Relaxed structures from a DFT study of SiHMe3 adsorbed on bare GaN(10-10)

They can include metastable forms and reference structures, such as a clean host or a free molecule. Learned potentials proposed many of the starting structures, and made any amorphous part.

A slab (C3Ga48H10N48Si), relaxed in r2SCAN+rVV10 with the first 48 atoms held:
110
Lattice="10.8451 0 0 -4.9375 9.0948 0 0 0 30" pbc="T T F"
N 8.517 0.959 5
N 0.464 2.475 5
N 3.256 3.991 5
N 6.048 5.507 5
N -2.005 7.022 5
N 0.787 8.538 5
Ga 1.319 0.9 5.248
Ga 4.111 2.416 5.248
Ga 6.903 3.932 5.249
Ga -1.15 5.448 5.248
Ga 1.642 6.963 5.248
Ga 4.434 8.479 5.248
Ga 6.825 0.746 5.797
Ga -1.228 2.262 5.797
Ga 1.564 3.777 5.797
Ga 4.356 5.293 5.797
Ga -3.697 6.809 5.797
Ga -0.904 8.325 5.797
N 3.105 0.939 5.881
N 5.897 2.455 5.882
N -2.155 3.97 5.882
N 0.637 5.486 5.881
N 3.429 7.002 5.881
N -4.624 8.518 5.881
N 7.118 0.207 7.729
N -0.935 1.723 7.729
N 1.857 3.238 7.729
N 4.649 4.754 7.729
N -3.404 6.27 7.729
N -0.612 7.786 7.729
Ga -0.011 0.02 7.779
Ga 2.781 1.536 7.779
Ga 5.574 3.052 7.779
Ga -2.48 4.567 7.779
Ga 0.313 6.083 7.779
Ga 3.105 7.599 7.779
N 1.699 0.199 8.649
Ga 8.215 1.515 8.622
N 4.491 1.715 8.649
Ga 0.163 3.03 8.622
N 7.283 3.232 8.65
Ga 2.955 4.546 8.622
N -0.769 4.747 8.649
Ga 5.747 6.062 8.622
N 2.023 6.262 8.649
Ga -2.306 7.577 8.622
N 4.815 7.778 8.649
Ga 0.486 9.093 8.622
Ga 1.397 0.755 10.508
N 8.518 0.955 10.479
Ga 4.189 2.27 10.509
N 0.465 2.472 10.479
Ga 6.981 3.792 10.51
N 3.259 3.988 10.479
Ga -1.074 5.306 10.507
N 6.051 5.507 10.479
Ga 1.719 6.824 10.507
N -2.003 7.019 10.476
Ga 4.514 8.335 10.51
N 0.785 8.536 10.48
Ga 6.806 0.777 11.344
Ga 9.599 2.293 11.344
Ga 1.548 3.809 11.342
Ga 4.341 5.327 11.342
N 3.091 0.965 11.4
N 5.885 2.481 11.403
N -2.168 3.996 11.404
N 0.624 5.511 11.4
Ga -3.707 6.845 11.356
N 3.414 7.028 11.404
Ga -0.93 8.352 11.358
N -4.638 8.544 11.403
N 7.132 0.183 13.245
N -0.921 1.697 13.242
N 1.871 3.213 13.239
N 4.66 4.73 13.241
N -3.391 6.252 13.232
N -0.606 7.764 13.235
Ga 2.794 1.495 13.33
Ga 5.586 3.021 13.334
Ga -2.467 4.546 13.332
Ga 0.324 6.061 13.32
Ga 3.123 7.571 13.335
Ga -4.916 9.085 13.336
Ga 5.34 0.142 13.864
Ga 8.136 1.664 13.867
Ga 0.083 3.177 13.857
Ga 2.872 4.694 13.862
Ga 5.671 6.21 13.858
Ga -2.373 7.697 13.982
N 4.487 1.72 14.138
N 7.281 3.239 14.141
N -0.767 4.751 14.14
N 2.016 6.267 14.142
N 4.816 7.783 14.138
N 1.7 0.208 14.151
H -2.099 6.895 15.604
H 0.778 7.497 16.03
H -0.069 9.067 16.35
C 0.121 8.049 16.713
H -0.597 4.879 17.01
Si -1.487 7.149 16.988
H -2.964 9.082 17.244
H -2.203 4.909 17.739
C -1.254 5.442 17.675
H 0.66 8.153 17.659
C -2.749 8.2 17.853
H -3.685 7.659 18.001
H -0.809 5.478 18.673
H -2.388 8.531 18.829

A slab (C3Ga48H10N48Si), relaxed in r2SCAN+rVV10 with the first 48 atoms held:
110
Lattice="10.8451 0 0 -4.9375 9.0948 0 0 0 30" pbc="T T F"
N 8.517 0.959 5
N 0.464 2.475 5
N 3.256 3.991 5
N 6.048 5.507 5
N -2.005 7.022 5
N 0.787 8.538 5
Ga 1.319 0.9 5.248
Ga 4.111 2.416 5.248
Ga 6.903 3.932 5.249
Ga -1.15 5.448 5.248
Ga 1.642 6.963 5.248
Ga 4.434 8.479 5.248
Ga 6.825 0.746 5.797
Ga -1.228 2.262 5.797
Ga 1.564 3.777 5.797
Ga 4.356 5.293 5.797
Ga -3.697 6.809 5.797
Ga -0.904 8.325 5.797
N 3.105 0.939 5.881
N 5.897 2.455 5.882
N -2.155 3.97 5.882
N 0.637 5.486 5.881
N 3.429 7.002 5.881
N -4.624 8.518 5.881
N 7.118 0.207 7.729
N -0.935 1.723 7.729
N 1.857 3.238 7.729
N 4.649 4.754 7.729
N -3.404 6.27 7.729
N -0.612 7.786 7.729
Ga -0.011 0.02 7.779
Ga 2.781 1.536 7.779
Ga 5.574 3.052 7.779
Ga -2.48 4.567 7.779
Ga 0.313 6.083 7.779
Ga 3.105 7.599 7.779
N 1.699 0.199 8.649
Ga 8.215 1.515 8.622
N 4.491 1.715 8.649
Ga 0.163 3.03 8.622
N 7.283 3.232 8.65
Ga 2.955 4.546 8.622
N -0.769 4.747 8.649
Ga 5.747 6.062 8.622
N 2.023 6.262 8.649
Ga -2.306 7.577 8.622
N 4.815 7.778 8.649
Ga 0.486 9.093 8.622
Ga 1.398 0.755 10.508
N 8.518 0.955 10.479
Ga 4.188 2.27 10.51
N 0.466 2.472 10.479
Ga 6.978 3.792 10.508
N 3.259 3.988 10.48
Ga -1.072 5.307 10.507
N 6.051 5.508 10.481
Ga 1.718 6.822 10.509
N -2.003 7.019 10.476
Ga 4.514 8.334 10.509
N 0.785 8.536 10.479
Ga 6.806 0.777 11.342
Ga -1.245 2.293 11.342
Ga 1.548 3.81 11.344
Ga 4.341 5.327 11.345
N 3.091 0.965 11.403
N 5.884 2.481 11.404
N -2.169 3.995 11.4
N 0.622 5.511 11.404
Ga -3.706 6.845 11.358
N 3.413 7.027 11.403
Ga -0.929 8.353 11.355
N -4.638 8.544 11.4
N 7.132 0.185 13.241
N -0.921 1.698 13.239
N 1.871 3.213 13.242
N 4.661 4.73 13.245
N -3.389 6.254 13.235
N -0.603 7.765 13.232
Ga 2.789 1.492 13.336
Ga 5.586 3.021 13.335
Ga -2.467 4.546 13.319
Ga 0.324 6.061 13.333
Ga 3.123 7.572 13.334
Ga -4.921 9.082 13.33
Ga 5.34 0.143 13.858
Ga 8.137 1.664 13.862
Ga 0.083 3.177 13.858
Ga 2.873 4.695 13.867
Ga 5.672 6.21 13.864
Ga -2.37 7.7 13.982
N 4.487 1.716 14.138
N 7.283 3.239 14.141
N -0.775 4.748 14.141
N 2.018 6.269 14.141
N 4.813 7.785 14.138
N 1.692 0.204 14.151
H -1.853 7.037 15.607
H 6.939 4.931 16.021
H 6.064 6.485 16.349
C 6.824 5.779 16.708
H -0.949 4.705 17.015
Si -2.404 6.66 16.988
H -3.256 8.939 17.234
H 6.449 5.375 17.653
C -1.087 5.555 17.685
H -0.132 6.079 17.763
C -2.628 8.289 17.848
H -1.673 8.795 18.002
H -1.364 5.191 18.677
H -3.106 8.161 18.822

A slab (C3Ga48H10N48Si), relaxed in r2SCAN+rVV10 with the first 48 atoms held:
110
Lattice="10.8451 0 0 -4.9375 9.0948 0 0 0 30" pbc="T T F"
N 8.517 0.959 5
N 0.464 2.475 5
N 3.256 3.991 5
N 6.048 5.507 5
N -2.005 7.022 5
N 0.787 8.538 5
Ga 1.319 0.9 5.248
Ga 4.111 2.416 5.248
Ga 6.903 3.932 5.249
Ga -1.15 5.448 5.248
Ga 1.642 6.963 5.248
Ga 4.434 8.479 5.248
Ga 6.825 0.746 5.797
Ga -1.228 2.262 5.797
Ga 1.564 3.777 5.797
Ga 4.356 5.293 5.797
Ga -3.697 6.809 5.797
Ga -0.904 8.325 5.797
N 3.105 0.939 5.881
N 5.897 2.455 5.882
N -2.155 3.97 5.882
N 0.637 5.486 5.881
N 3.429 7.002 5.881
N -4.624 8.518 5.881
N 7.118 0.207 7.729
N -0.935 1.723 7.729
N 1.857 3.238 7.729
N 4.649 4.754 7.729
N -3.404 6.27 7.729
N -0.612 7.786 7.729
Ga -0.011 0.02 7.779
Ga 2.781 1.536 7.779
Ga 5.574 3.052 7.779
Ga -2.48 4.567 7.779
Ga 0.313 6.083 7.779
Ga 3.105 7.599 7.779
N 1.699 0.199 8.649
Ga 8.215 1.515 8.622
N 4.491 1.715 8.649
Ga 0.163 3.03 8.622
N 7.283 3.232 8.65
Ga 2.955 4.546 8.622
N -0.769 4.747 8.649
Ga 5.747 6.062 8.622
N 2.023 6.262 8.649
Ga -2.306 7.577 8.622
N 4.815 7.778 8.649
Ga 0.486 9.093 8.622
Ga 1.397 0.76 10.509
N 8.52 0.956 10.479
Ga 4.187 2.274 10.507
N 0.467 2.475 10.479
Ga 6.979 3.793 10.508
N 3.258 3.988 10.476
Ga -1.07 5.304 10.51
N 6.045 5.505 10.48
Ga 1.721 6.818 10.508
N -2.004 7.019 10.48
Ga 4.513 8.334 10.509
N 0.788 8.535 10.479
Ga 6.809 0.777 11.342
Ga -1.244 2.295 11.342
Ga 7.129 6.84 11.344
Ga -0.923 8.357 11.344
N 3.093 0.964 11.405
N 5.884 2.479 11.4
Ga 1.554 3.814 11.355
N 8.674 3.996 11.405
Ga 4.331 5.321 11.358
N 0.623 5.513 11.403
N 3.414 7.028 11.4
N -4.637 8.544 11.403
N 7.131 0.182 13.239
N 9.92 1.699 13.241
N 1.87 3.22 13.232
N 4.654 4.733 13.234
N -3.39 6.247 13.245
N -0.598 7.761 13.242
Ga 2.794 1.515 13.333
Ga 5.585 3.03 13.32
Ga -2.461 4.54 13.335
Ga 0.345 6.054 13.336
Ga 3.117 7.559 13.33
Ga 5.909 9.085 13.334
Ga 5.344 0.146 13.858
Ga 8.133 1.663 13.862
Ga 0.087 3.179 13.858
Ga 5.663 6.205 13.864
Ga -2.386 7.728 13.867
Ga 2.887 4.666 13.981
N 1.697 0.207 14.141
N 4.493 1.721 14.142
N 7.277 3.236 14.142
N -0.768 4.752 14.138
N 4.81 7.784 14.138
N 2.023 6.272 14.15
H 3.163 3.873 15.603
H 6.043 4.434 16.032
H 5.234 6.023 16.352
C 5.396 5 16.715
Si 3.764 4.146 16.988
H 4.579 1.849 17.054
H 2.339 6.123 17.186
C 3.942 2.447 17.709
H 5.936 5.091 17.662
H 2.976 1.946 17.785
C 2.522 5.249 17.816
H 1.569 4.738 17.963
H 4.39 2.486 18.705
H 2.881 5.59 18.79

A slab (C3Ga48H10N48Si), relaxed in r2SCAN+rVV10 with the first 48 atoms held:
110
Lattice="10.8451 0 0 -4.9375 9.0948 0 0 0 30" pbc="T T F"
N 8.517 0.959 5
N 0.464 2.475 5
N 3.256 3.991 5
N 6.048 5.507 5
N -2.005 7.022 5
N 0.787 8.538 5
Ga 1.319 0.9 5.248
Ga 4.111 2.416 5.248
Ga 6.903 3.932 5.249
Ga -1.15 5.448 5.248
Ga 1.642 6.963 5.248
Ga 4.434 8.479 5.248
Ga 6.825 0.746 5.797
Ga -1.228 2.262 5.797
Ga 1.564 3.777 5.797
Ga 4.356 5.293 5.797
Ga -3.697 6.809 5.797
Ga -0.904 8.325 5.797
N 3.105 0.939 5.881
N 5.897 2.455 5.882
N -2.155 3.97 5.882
N 0.637 5.486 5.881
N 3.429 7.002 5.881
N -4.624 8.518 5.881
N 7.118 0.207 7.729
N -0.935 1.723 7.729
N 1.857 3.238 7.729
N 4.649 4.754 7.729
N -3.404 6.27 7.729
N -0.612 7.786 7.729
Ga -0.011 0.02 7.779
Ga 2.781 1.536 7.779
Ga 5.574 3.052 7.779
Ga -2.48 4.567 7.779
Ga 0.313 6.083 7.779
Ga 3.105 7.599 7.779
N 1.699 0.199 8.649
Ga 8.215 1.515 8.622
N 4.491 1.715 8.649
Ga 0.163 3.03 8.622
N 7.283 3.232 8.65
Ga 2.955 4.546 8.622
N -0.769 4.747 8.649
Ga 5.747 6.062 8.622
N 2.023 6.262 8.649
Ga -2.306 7.577 8.622
N 4.815 7.778 8.649
Ga 0.486 9.093 8.622
Ga 1.391 0.763 10.506
N 8.52 0.954 10.47
Ga 4.192 2.272 10.504
N 0.45 2.474 10.486
Ga 6.976 3.798 10.491
N 3.263 3.989 10.479
Ga -1.074 5.301 10.505
N 6.047 5.508 10.476
Ga 1.717 6.827 10.507
N -2.006 7.016 10.477
Ga 4.512 8.337 10.506
N 0.797 8.549 10.486
Ga 1.546 3.806 11.337
Ga -0.918 8.356 11.337
Ga 6.844 0.773 11.39
N 3.094 0.965 11.394
Ga 9.584 2.26 11.389
N 5.906 2.482 11.402
N 8.661 3.978 11.405
Ga 4.34 5.339 11.354
N 0.62 5.509 11.396
Ga 7.121 6.849 11.351
N 3.409 7.033 11.399
N -4.64 8.552 11.399
N 1.876 3.213 13.238
N 4.667 4.721 13.225
N -3.382 6.238 13.217
N -0.6 7.755 13.237
N 7.154 0.233 13.262
Ga 2.797 1.501 13.321
N 9.869 1.708 13.259
Ga 5.558 3.001 13.255
Ga -2.432 4.551 13.26
Ga 0.332 6.05 13.323
Ga 3.129 7.591 13.331
Ga 5.889 9.091 13.333
Ga -2.394 7.726 13.848
Ga 5.369 0.126 13.851
Ga 0.084 3.147 13.851
Ga 2.879 4.702 13.85
Ga 5.696 6.165 13.982
N 1.691 0.204 14.121
N 4.502 1.701 14.107
N -0.767 4.731 14.115
N 2.022 6.273 14.122
N 4.827 7.756 14.11
Ga 8.226 1.497 14.326
N 7.248 3.285 14.253
H 6.205 5.344 15.539
Si 6.876 3.946 15.822
C 8.573 0.935 16.18
H 4.629 2.965 16.221
H 3.675 8.94 16.197
H -1.76 4.948 16.313
H 9.553 1.296 16.503
C 5.53 3.134 16.81
H 7.831 1.277 16.901
C 8.316 4.428 16.885
H 5.843 2.159 17.187
H 8.773 3.538 17.325
H 5.302 3.771 17.669
H 7.964 5.063 17.702
